TaNbO2Br4 (space group P1, No. 1) was studied in r2SCAN+D4, where its total magnetic moment per atom equals 0.0 μB per atom.